| Compound | Symmetry | Theory | Formation energy per atom [eV atom⁻¹] |
|---|---|---|---|
| monoclinic ordered Hf0.5Zr0.5Ti2MoC3 | Pm | PBEsol | -0.6 |